First-principles data

Crystal, Space group, System, Method, Remark, Result, lab value
Cu₃Al₂, "Cmcm, #63", (010) surface plane, r2SCAN meta-GGA, -, work function 4.5 eV, -
La₂₄Cu₇MnO₄₈, "C2/m, #12", -, r2SCAN+U, -, bulk modulus 127 GPa, -
MgGaI₃, "Pnma, #62", -, r2SCAN meta-GGA, -, net magnetic moment 0.0 μB per atom, -
MnAlSi, "C2/c, #15", -, r2SCAN meta-GGA, -, bulk modulus 192 GPa, -
Y₁₀O₉(O₂)₆, "C2/m, #12", -, r2SCAN+rVV10, -, mean surface energy of the equilibrium shape 0.92 J/m²; share of the equilibrium shape on its main form of face 48 %; flatness of the equilibrium shape 2.04; elongation of the equilibrium shape 1.09; sphericity of the equilibrium shape 0.77; formation energy of a 5 nm particle -3.039 eV per atom, -
BaSr₂Mg₆N₆, "P3̄1m, #162", (21̄1̄1) surface plane, r2SCAN+rVV10, -, semilocal ionisation energy 2.79 eV; semilocal electron affinity 0.80 eV, -
pure-silica zeolite A (SiO₂), -, -, r2SCAN meta-GGA, -, electronic permittivity by r2SCAN 1.68, SiO2 (phase not stated): electronic permittivity 2.3 (square of refractive index)
KHf₂TiN₄, "Pm, #6", -, r2SCAN meta-GGA, -, density 8.21 g/cm³; energy above competing phases 90 meV/atom; cohesive energy 6.28 eV/atom; states at Fermi level 0.20 per eV per atom, -
TaNi2Cu, I4/mmm, -, r2SCAN meta-GGA, -, shear modulus 76 GPa; Young's modulus 204 GPa, -
BeGaAlGeN₄, "Pc, #7", -, r2SCAN meta-GGA, -, volume 10 Å³ per atom, -
Mg₇H₁₂F₂, "P2₁/c, #14", -, r2SCAN meta-GGA, -, shear modulus 39 GPa; Young's modulus 96 GPa, -
BiPt₂P₇F₂₄, "R3m, #160", -, HSE06+D3, -, computed band gap 4.1 eV, -
HfWC, "P3m1, #156", -, r2SCAN meta-GGA, -, density 14.81 g/cm³; cohesive energy 7.76 eV/atom; states at Fermi level 0.204 per eV per atom, -
Sr3SnO, P63/mmc, -, an optimally tuned hybrid with spin-orbit coupling, -, computed band gap 1.1 eV, -
HfZr₃TiTcSe₁₂, "P1, #1", -, r2SCAN+rVV10, -, volume 24 Å³ per atom, -
(NO₂)PF₆, "Cmmm, #65", -, HSE06+D3, -, computed least direct gap 5.60 eV; density 2.55 g/cm³; energy above competing phases 7 meV/atom, -
Mn₄Ir₇Si₆, "Im3̄m, #229", -, r2SCAN meta-GGA, -, net magnetic moment 0.0 μB per atom, -
W₃Ni₄Pt₂, "P2₁/m, #11", -, r2SCAN meta-GGA, -, volume 13 Å³ per atom, -
La₂CdP₄, "P2₁, #4", -, r2SCAN meta-GGA, -, formation energy -1.1 eV per atom, -
RhGeTe, "Pbca, #61", -, r2SCAN meta-GGA, -, computed band gap 0.4 eV, -
Y₂ThNi₂, "C2/m, #12", -, r2SCAN meta-GGA, -, computed band gap 0.0 eV, -
Ca5Zn7Mo6O30, P1, -, HSE06 hybrid DFT, -, computed least direct gap 3.71 eV; computed band gap with spin-orbit coupling 3.71 eV, -
Ag4CrSn3Te8, R-3m, -, r2SCAN meta-GGA, the magnetic order is undecided, net magnetic moment 0.2 μB per atom, -
Ni₂Co₃Te₈, "P3̄m1, #164", -, r2SCAN meta-GGA, -, net magnetic moment 0.0 μB per atom, -